DFT results

Crystal; Method; Remark; Result
single Co adatom on the Ru(0001) surface whose outermost layer is one-quarter In; r2SCAN+rVV10; "not checked against measurements; the slab's magnetism may be an artefact; the added element's arrangement is assumed"; "hopping diffusion barrier E_hop along the lowest-barrier direction 0.716 eV; activation energy for adatom exchange with a surface atom 1.668 eV"
single adsorbed Ir atom on Ir(111) surface-alloyed with Ni to 25% of the top layer; RPBE; "not checked against measurements; the added element's arrangement is assumed"; "hopping diffusion barrier E_hop along the lowest-barrier direction 0.713 eV; activation energy for adatom exchange with a surface atom 1.357 eV"
single copper adatom on Cu(111) under a 3% biaxial compressive strain; DFT-PBEsol; not checked against measurements; hopping diffusion barrier E_hop along the lowest-barrier direction 0.042 eV
single Cu adatom on the W(110) surface whose outermost layer is one-quarter Ga; DFT-PBEsol; "not checked against measurements; the added element's arrangement is assumed"; "hopping diffusion barrier E_hop along the lowest-barrier direction 0.564 eV; activation energy for adatom exchange with a surface atom 0.818 eV"
single Cu adatom on the Co(0001) surface whose outermost layer is one-quarter W; RPBE; "not checked against measurements; the added element's arrangement is assumed"; hopping diffusion barrier E_hop along the lowest-barrier direction 0.177 eV
a single Ru adatom on Ta(110) with Cr in a quarter of its top layer; RPBE; "not checked against measurements; the added element's arrangement is assumed"; "hopping diffusion barrier E_hop along the lowest-barrier direction 1.053 eV; activation energy for adatom exchange with a surface atom 1.048 eV"
C/GaN(10-10) (single adatom, bare surface); DFT-PBEsol; "the same calculation in r2SCAN+rVV10 missed its lab check on barriers; the adatom is metastable, as it's lower once it enters or rearranges the surface"; "hopping diffusion barrier E_hop along the lowest-barrier direction 2.395 eV; hopping barrier in the direction with the second-lowest diffusion barrier 2.704 eV"
a single W adatom on Mo(110) with Si in a quarter of its top layer; r2SCAN+rVV10; "not checked against measurements; the added element's arrangement is assumed"; "hopping diffusion barrier E_hop along the lowest-barrier direction 1.103 eV; activation energy for adatom exchange with a surface atom 0.768 eV"
single F atom on pristine α-Al2O3(0001); HSE06//r2SCAN+rVV10; the same calculation in r2SCAN+rVV10 missed its lab check on barriers; hopping diffusion barrier E_hop along the lowest-barrier direction 2.050 eV
a single Rh adatom on Rh(111) with Au in a quarter of its top layer; DFT-PBEsol; "not checked against measurements; functionals disagree on its spin; the added element's arrangement is assumed"; hopping diffusion barrier E_hop along the lowest-barrier direction 0.728 eV
a single Si adatom on monolayer 1T-HfS2; r2SCAN+rVV10; "this method missed its lab check on barriers; may depend on the cell and k-mesh"; hopping diffusion barrier E_hop along the lowest-barrier direction 0.514 eV
a single Co adatom on bare Si(100), with buckled dimers (p(2×2)); DFT-PBEsol; "the same calculation in r2SCAN+rVV10 missed its lab check on barriers; the adatom is metastable, as it's lower once it enters or rearranges the surface; it may sink or react before it hops; it lies within the top layers, so is no ordinary adatom; assumes that the spin changes freely along the path"; hopping diffusion barrier E_hop along the lowest-barrier direction 1.215 eV
H/AlN(10-10) (single adatom, bare surface); rev-vdW-DF2; the same calculation in r2SCAN+rVV10 missed its lab check on barriers; "hopping diffusion barrier E_hop along the lowest-barrier direction 1.533 eV; hopping barrier in the direction with the second-lowest diffusion barrier 1.644 eV"
Mo/InP(110) (single adatom, bare surface); r2SCAN+rVV10; "this method missed its lab check on barriers; the adatom is metastable, as it's lower once it enters or rearranges the surface; it may sink or react before it hops; it lies within the top layers, so is no ordinary adatom; functionals disagree on its spin"; "hopping diffusion barrier E_hop along the lowest-barrier direction 0.472 eV; hopping barrier in the direction with the second-lowest diffusion barrier 1.322 eV"
W/TiN(100) (single adatom, bare surface); r2SCAN+rVV10; "this method missed its lab check on barriers; the program warned about an electronic state"; hopping diffusion barrier E_hop along the lowest-barrier direction 0.589 eV
lone gold adatom on otherwise adsorbate-free β-Mo2N(001); rev-vdW-DF2; the same calculation in r2SCAN+rVV10 missed its lab check on barriers; "hopping diffusion barrier E_hop along the lowest-barrier direction 0.932 eV; hopping barrier in the direction with the second-lowest diffusion barrier 0.985 eV"